compound; symmetry; method; result
ordered Ta₀.₅Nb₀.₅C; R3̄m; DFT (LDA); density of states within about 0.2 eV of the Fermi level 0.363 states/eV per atom
CsCl-type CoSi; Pm-3m; DFT (LDA); "density of states within about 0.2 eV of the Fermi level 0.995 states/eV per atom; mean Fermi velocity 2.722 10⁵ m/s; largest spin moment on one atom 0.046 μB; spin polarisation near the Fermi level -51.56 %"